DFT results

CdSb$_2$Sn [I$\bar{4}$2d, #122], (100) biaxial strain, ε = +2.4%
functional: DFT-LDA
E(ε) − E(0): 6.647 meV atom⁻¹
average in-plane stress (σ$_{xx}$ + σ$_{yy}$)/2 (tensile > 0): 1.318 GPa

Cd$_4$SSe$_3$ [Pm, #6], (001) biaxial strain, ε = -0.8%
functional: r²SCAN
E(ε) − E(0): 0.779 meV atom⁻¹
average in-plane stress (σ$_{xx}$ + σ$_{yy}$)/2 (tensile > 0): -0.560 GPa

Ga5PAs3Sb [R3m], +2.25% uniaxial strain along [11-20], other dimensions held
functional: GGA-PBEsol
E(ε) − E(0): 4.103 meV atom⁻¹
stress along the uniaxial loading direction (positive for tension): 2.579 GPa

H$_4$La$_4$S$_2$SeTe [C2/m, #12], (001) biaxial strain, ε = +2.4%
functional: r²SCAN
E(ε) − E(0): 10.89 meV atom⁻¹
average in-plane stress (σ$_{xx}$ + σ$_{yy}$)/2 (tensile > 0): 3.510 GPa

MgO$_3$Sn [P2$_1$/m, #11], (001) biaxial strain, ε = +1.5%
functional: optB88-vdW
E(ε) − E(0): 2.272 meV atom⁻¹
average in-plane stress (σ$_{xx}$ + σ$_{yy}$)/2 (tensile > 0): 1.898 GPa

Ga2AlBP4 [P3m1], +3% biaxial strain in the (10-10) plane, other dimensions held
functional: PET-MAD-S 1.6 (machine-learned potential)
E(ε) − E(0): 23.15 meV atom⁻¹
average in-plane stress (σ$_{xx}$ + σ$_{yy}$)/2 (tensile > 0): 6.335 GPa

CCrFe$_2$Sn [P4/mmm, #123], uniaxial [001] strain of -3%
functional: PET-OMat-S (machine-learned potential)
E(ε) − E(0): 11.67 meV atom⁻¹
stress along the uniaxial loading direction (positive for tension): -11.10 GPa

η-AuSn$_4$ [Ccce, #68], +3% axial strain along [100] at fixed cross-section
functional: GGA-PBEsol
remark: doubtful
E(ε) − E(0): 6.219 meV atom⁻¹